{"compound": "Nd₄Al₂O₉ (neodymium aluminum oxide)", "space_group": "P2₁/c, no. 14", "method": "r2SCAN meta-GGA", "cell volume per atom [Å³ per atom]": 15.1}
{"compound": "K₄Fe₂O₅ (potassium iron oxide)", "space_group": "P2₁/c, no. 14", "method": "r2SCAN meta-GGA", "modulus of elasticity in shear [GPa]": 27, "elastic modulus [GPa]": 69}
{"compound": "BaCuInF₇ (barium copper indium fluoride)", "space_group": "C2/c, no. 15", "method": "HSE06 hybrid DFT", "calculated lowest direct bandgap [eV]": 5.33}
{"compound": "wurtzite-stannite Cu₂MgSiSe₄", "method": "r²SCAN with the gap of HSE06, with independent particles", "extinction coefficient κ of the film at a wavelength of 193 nm": 1.36, "film n at 193 nm": 2.66}